Cr2N (space group I41/amd) by PET-OMat-S (machine-learned potential) -> formation energy -0.34 eV/atom; vs experiment: Cr2N (P-31m): formation enthalpy = -25.2 kcal/mol (298 K)
HfTiV2Ge2 (space group Cmcm) by DFT-LDA (remark: doubtful: it includes the strain energy of another functional's geometry) -> formation energy -0.62 eV/atom